Calculated properties

| Crystal | Symmetry | Case | Theory | Remark | Result |
|---|---|---|---|---|---|
| gaseous OH | - | name: hydroxyl radical | G0W0@ωB97X-D3(BJ)//ωB97X-D3(BJ) | not checked against measurements | binding energy of occupied level 7 (counted from the highest, with levels of like energy grouped) 33.2 eV |
| amorphous indium gallium zinc oxide with an atomic ratio of In:Ga:Zn = 2:1:1 | - | O atom (bonded to 3 In and 1 Ga; 3.36 Å from the defect) at interstitial H (charge -1; as a hydroxyl; nearest metals In at 2.4 Å, Ga at 2.5 Å, In at 2.8 Å, In at 2.8 Å and In at 3.2 Å) | r²SCAN | not checked against measurements; a learned potential made the glass; it may ionize in a larger cell; metals trap two of the electrons, and in HSE06 such forms are almost never as stable as charge +1; includes a lasting rearrangement of the glass; without the cell's charged background, about 0.2 eV higher per unit of positive charge; with the core hole its sign may differ | initial-state O 1s binding-energy shift (relative to its element's mean in the defect-free film) 0.15 eV; initial-state O 1s binding-energy shift (relative to the same atom without the defect) 0.16 eV |
| fluorinated m-HfO₂(001) with 7.6 bridging F/nm² | - | O atom (bonded to C) of intact adsorbed CO2, surface coverage 0.95 nm⁻² | r2SCAN ΔSCF on r2SCAN+rVV10 geometries | its lab check passed, but had no case like this; one of several forms of this termination; the surface is metastable, as it has a lower form; less sure, as electrons probably drifted into a level that the hole pulls down | core-level O 1s binding energy (from the vacuum level of the adsorbate-free surface, calibrated to one measured line) 541.04 eV; core-level O 1s binding-energy shift (relative to the substrate's own line) 4.60 eV; final-state (screening) part of the O 1s shift (relative to the substrate's own line) 2.16 eV |
| t-phase Hf₀.₅Zr₀.₅O₂ (space group P42/nmc) with 12.5 cation% Ti | - | epitaxial constraint: polar phase (111), biaxial strain -2%, orientation of lowest energy for this phase, 1 SQS, Hf₁₄Zr₁₄Ti₄O₆₄ | HSE06 on r2SCAN+rVV10 geometries | not checked against measurements; the tetragonal cell is distorted, and is tetragonal only on average | theoretical band gap (counting any defect levels) 4.86 eV |
| Si-terminated MnP-type RhSi(011) (axes b < a < c) precovered with 7.6 Cl per nm² with adsorbed atomic Rh | - | cell cross-section 1.58 nm^2 | optB88-vdW//rev-vdW-DF2 | the same calculation in rev-vdW-DF2 missed its lab check on clean surfaces; the surface itself rearranges | formation energy (against Rh(s)) 0.15 eV; change in adsorption energy from the clean surface (positive if weaker) -0.50 eV |
| GaF₃(01-12) at its fivefold site | - | ligand transfer F* + SiHCl(CH3)2 → Cl* + SiHF(CH3)2, which hands Cl to a top Ga atom (originally bonded to 5 F), 2.01 nm^2 surface supercell | rev-vdW-DF2//r2SCAN+rVV10 | not checked against measurements; the ligand ends on another atom | reaction energy (from the most strongly bound state found to the separated products) 1.18 eV |
| AlAs:Se (F-43m, N_Se = 6.8×10²⁰ cm⁻³, 3.12% of As sites) | - | periodic dopants in the neutral charge state, lattice vectors of the r2SCAN-relaxed undoped host, spin-orbit effects omitted | HSE06 on r2SCAN geometries | this method missed its lab check | theoretical change in the band gap on doping (between the host-like band edges) -0.005 eV |
| amorphous Al2O3 on amorphous InGaZnO4 | - | O atom (bonded to 2 Ga at 1.83 to 2.12 Å and 2 Zn at 2.00 to 2.03 Å; 1.8 Å from the defect's centre; 3.8 Å into the amorphous InGaZnO4 from the interface) at an O vacancy (charge +2; 3.9 Å into the amorphous InGaZnO4 from the interface) in a stack | HSE06 ΔSCF | atoms' shifts narrowly missed their lab check; one small model of the interface; includes a wider rearrangement of the stack; an unsure alignment | core-level O 1s binding-energy shift (relative to the mean line inside the amorphous InGaZnO4 without the defect) 0.42 eV |
| H₂O on Mo(110) precovered with 1.7 ethylbenzene molecules per nm² | - | 1.75 nm² cell, PhEt: ethylbenzene | rev-vdW-DF2 | this method missed its lab check on clean surfaces; the search may have missed a lower arrangement of the layer | adsorption energy (negative if bound) -0.56 eV |
| 4H-SiC (P63mc) at a substitutional Mg doping level of 7.6×10²⁰/cm³ (1.56% of C lattice sites) | - | ordered neutral dopants, h site next to 4 Si, undoped-host r2SCAN lattice, site symmetry Cs, no SOC | LAK on r2SCAN geometries | not checked against measurements; another form is close in energy, and other methods may prefer it | shift of the valence band edge on doping (aligned at the host's cores) -0.086 eV; spectral weight kept by the valence band edge 89 %; share of the valence band edge on Mg 0.2 %; spin splitting of the valence band edge (minority minus majority) 0.019 eV; shift of the conduction band edge on doping (aligned at the host's cores) 0.084 eV; spectral weight kept by the conduction band edge 84 % |
| amorphous Zr₂Al₂O₇ with one added Ir atom | - | defect charge +2, E_F at mid-gap, mean over cells (lowest-energy site in each) | DD-PBE0 on r2SCAN geometries | not checked against measurements; a learned potential made the glass | solution energy (against a free Ir atom) -3.51 eV |
| reaction HCOOH* → HCO* + OH* on Rh(111) precovered with 1.3 hfac per nm² | - | 1.57 nm² cell, hfac: hexafluoroacetylacetonate | optB88-vdW//rev-vdW-DF2 | the same calculation in rev-vdW-DF2 missed its lab check on clean surfaces' barriers; the barrier may be too high, as the path starts above the reactants' lowest state; the clean surface's value is doubtful; the clean surface's cell may differ in width | energy of the transition state less that on the clean surface, both relative to the gas -0.11 eV |
| Si etch reaction in which HF₂⁻(aq) accompanied by NH₄⁺(aq) cleaves the Si-Si bond of the model cluster SiH₂(OH)-SiH₃ | - | 3 extra explicit H2O, [preassociated etchant] = 1 M, associative mechanism | PBE0-D3(BJ)/SMD//B3LYP-D4 | this method missed its lab check; rough, as its top isn't a saddle | Gibbs energy barrier at 25 °C (largest rise from the reactants or any minimum reached first) 78.1 kJ/mol; log10 of the Eyring rate per bond in s⁻¹ (25 °C, 1 mol/L of preassociated etchant) -0.9 |
| amorphous In-Zn mixed oxide with a molar In-to-Zn ratio of 5:1 | - | O atom (bonded to 3 In; to 4 In without the defect; 2.60 Å from the defect) at an O vacancy (charge +2; the missing O was bonded to 4 In; nearest metals In at 2.4 Å, In at 2.4 Å, In at 2.6 Å, In at 2.7 Å and In at 3.6 Å) | HSE06 on r2SCAN geometries | such values missed their lab check; a learned potential made the glass | quadrupole coupling C_Q of ¹⁷O 5.42 MHz |
| the reaction Co(tmeda)Cl2* → Co(tmeda)Cl* + Cl* on Si-terminated CoSi2(111) precovered with 8.1 H per nm² | - | 1.49 nm² cell, tmeda: tetramethylethylenediamine | optB88-vdW//rev-vdW-DF2 | the same calculation in rev-vdW-DF2 missed its lab check on clean surfaces' barriers; the layer has a lower arrangement that the search missed; the barrier may be far too high, as the path may not begin at the reactant's lowest pose; the barrier may be far too high, as the top wasn't joined to the reactant; no saddle, as the path falls straight to the products | energy of the proposed path's top relative to the gas-phase reactant -2.41 eV |
| fluorite CaF₂ | - | substitutional oxygen impurity at the fluorine site complexed with a substitutional oxygen impurity at the fluorine site, charge 0, D2h symmetry, atom: one of the defect's two O, with 1 O and 4 Ca as neighbours | r²SCAN | - | on-site force constant (stiffest axis, with all other atoms held) 19.6 eV/Å²; on-site force constant (middle axis, with all other atoms held) 11.5 eV/Å²; on-site force constant (softest axis, with all other atoms held) 2.98 eV/Å² |
| clean AlN(10-10) | - | ordered monolayer of the phosphonic acid C12H24F3O3P (R-PO(OH)2 → RPO3H* + H*, R = 12,12,12-trifluorododecyl, H* on a surface anion) | r2SCAN+rVV10 on rev-vdW-DF2 geometries | not checked against measurements; a small difference, which magnifies errors; at one density or more, protons moved, so the layer isn't quite the equation's product; at one density or more, the molecules pull a cation off the surface, and may etch it | reaction energy per added molecule (on going from 3.24 to 4.32 per nm², negative if favourable) -4.3 eV |
| protonolysis reaction NbF₂I₃(g) + HI(g) → NbFI₄(g) + HF(g) | - | - | transition-state theory with Eckart tunneling on r2SCAN-D4//ωB97X-D3(BJ) | the same calculation in ωB97M-V missed its lab check on rates | log10 of the rate constant in cm³ molecule⁻¹ s⁻¹ (100 °C, high-pressure limit) -20.9; log10 of the rate constant in cm³ molecule⁻¹ s⁻¹ (200 °C, high-pressure limit) -19.4; log10 of the rate constant in cm³ molecule⁻¹ s⁻¹ (300 °C, high-pressure limit) -18.3; log10 of the rate constant in cm³ molecule⁻¹ s⁻¹ (400 °C, high-pressure limit) -17.6 |
| H interstitial near the Ge(001) interface with HfO₂ | - | 0.1 Å into the Ge from interface 2, the lower (001) face of Ge against HfO2, bonded to 1 O at charge +1, bonded to 1 O at charge -1, Fermi level at the VBM of Ge, against H2 molecules | HISS | one site in one model; includes a wider rearrangement of the stack; its depth differs with its charge; not checked against measurements | formation energy (charge +1) -2.54 eV |
| β-Si₃N₄(0001) covered with NH₂ (6.0 nm⁻²) and NH (6.0 nm⁻²) | - | band of the wag of NH2 bonded to Ru and Si (mixed with the twist of NH2 bonded to Ru and Si; one mode per cell) at the reacting site after the step Ru(chd)(CO)3 → Ru(chd)(CO)2* + CO (chd = 1,3-cyclohexadiene), supercell cross-section 1.5 nm² | GGA-PBEsol | such values missed their lab check in r2SCAN+rVV10; the product may have lower forms | harmonic wavenumber 938 cm-1 |
| gaseous pyrrolidine | - | C atom (bonded to 2 H and 2 C; one of 2 alike), molecule in vacuo | CCSD(T) with a fixed core hole on r2SCAN+rVV10 geometries | - | core-level C 1s binding-energy shift (relative to C bonded to 4 H in gaseous CH4) -0.40 eV |
| (2×1)-reconstructed Si(100) surface with each dimer atom capped by a single H | - | band of the bend of CH bonded to two C and Hf (mixed with the C-C stretch of CH bonded to two C and Hf; the 4th highest in wavenumber of 6 such; 2 modes per cell) at the reacting site after the step Si-H* + Hf(MeCp)2Me(OMe) → Si-Hf(MeCp)2(OMe)* + CH4, supercell cross-section 1.2 nm² | GGA-PBEsol | not checked against measurements; the product may have lower forms | infrared intensity (per cell, field normal to the surface) 1.5 km/mol |
| amorphous In-Zn mixed oxide with a molar In-to-Zn ratio of 1:3 | - | O atom (bonded to 2 In and 2 Zn; 3.18 Å from the defect) at two interstitial H from a split H2 (charge 0; as one H on metal and a hydroxyl; the metals nearest to either H are Zn at 1.6 Å, Zn at 2.3 Å, Zn at 2.4 Å, Zn at 2.4 Å and Zn at 2.6 Å) | LAK on r2SCAN geometries | such values missed their lab check; a learned potential made the glass | quadrupole coupling C_Q of ¹⁷O -2.05 MHz |
| zinc-blende GaAs | F-43m | As on Ga's site next to B on Ga's site, charge +1, spin 1/2, about Cs symmetry, nucleus: Ga with 4 As at 2.45 to 2.46 Å, 10.52 Å from the atom with the most spin | HSE | the isotropic part lacks core polarization | isotropic ⁶⁹Ga hyperfine coupling a 47.0 MHz; axial ⁶⁹Ga hyperfine coupling b (A∥ = a + 2b) 2.00 MHz |
| α-quartz SiO₂(0001) surface with 9.7 geminal silanols/nm² | - | band of the O-H stretch of hydrogen-bonded OH bonded to Si (the higher in wavenumber of 2 such; one mode per cell) at the reacting site before the step O-H* + SiMe3(NMe2) → O-SiMe3* + HNMe2, supercell cross-section 1.4 nm² | GGA-PBEsol | such values missed their lab check in r2SCAN+rVV10 | harmonic wavenumber 3388 cm-1 |
| shorted metal-ferroelectric-metal structure of Pca2_1 Hf₀.₅Zr₀.₅O₂(111) with Ru(0001) as top and bottom electrodes | - | 6 cation planes thick, ordered alloy, hcp Ru strained to fit the film, abrupt single-domain model, polarization counted from cubic fluorite, with Sc in place of all the outermost cations and 1/2 O removed for each outermost cation at its top interface, polarized toward the top interface | PBEsol on r2SCAN+rVV10 geometries | not checked against measurements | out-of-plane electric field in the film (negative if it opposes the polarization) 2.2 MV/cm |
| Ru | P6₃/mmc, No. 194 | substitutional Al-P pair (both on Ru sites), supercell of 96 sites, relaxed pair distance 5.00 Å, unrelaxed 5.06 Å, 1 shared host neighbour | r²SCAN | - | shortest P-Ru distance 2.55 Å; displacement of P off the lattice site 0.05 Å |
| freestanding Hf₀.₅Zr₀.₅O₂ membrane with (001) faces and 8 cation layers, derived from the tetragonal P42/nmc polymorph | - | indices based on a 3.6 × 3.6 × 5.2 Å unit cell, alternating Hf/Zr layers, 2 substitution(s) of 2 F for one O per 26 Å² on each side | PBEsol on r2SCAN+rVV10 geometries | not checked against measurements; it may have no barrier to the lower form; only metastable | surface energy (mean of both faces, relative to the crystal and free HF and H2O at 0 K) -0.76 J/m2; energy relative to the bulk monoclinic (P21/c) phase and free HF and H2O at 0 K -46.2 meV per cation; energy change from the bare film (per O replaced by 2 F, taking up HF and giving off H2O, negative if favorable) -1.729 eV; magnitude of the difference between its faces' vacuum levels 0.04 eV |
| amorphous indium gallium zinc oxide with an atomic ratio of In:Ga:Zn = 1:1:2 | - | O atom (bonded to 1 In, 1 Ga and 2 Zn; 3.94 Å from the defect) at interstitial H (charge -1; as a hydroxyl; nearest metals Zn at 2.5 Å, Zn at 2.6 Å, Ga at 2.7 Å, In at 2.9 Å and Zn at 3.0 Å) | r²SCAN | not checked against measurements; a learned potential made the glass; metals trap two of the electrons, and in HSE06 such forms are almost never as stable as charge +1; includes a lasting rearrangement of the glass; without the cell's charged background, about 0.2 eV higher per unit of positive charge; with the core hole its sign may differ | initial-state O 1s binding-energy shift (relative to its element's mean in the defect-free film) -0.20 eV; initial-state O 1s binding-energy shift (relative to the same atom without the defect) 0.00 eV |
| protonolysis reaction GeH₄(g) + PH₃(g) → GeH₃PH₂(g) + H₂(g) | - | - | PW6B95-D3(BJ)//ωB97X-D3(BJ) | - | reaction enthalpy at 298 K -9.2 kJ/mol |
| Ti3SiC2 | P63/mmc | Mo on Ti's site, the lowest of the inequivalent sites | RPBE on r2SCAN geometries | not checked against measurements | solution energy (against bulk Mo and bulk Ti) 1.04 eV |
| added nickel atom in amorphous SiO₂ of low density | - | +1 charge state, average over supercells | DD-PBE0 on r2SCAN geometries | not checked against measurements; the glass is a bond-switching model | barrier to migrate 10 Å from its lowest site 0.80 eV |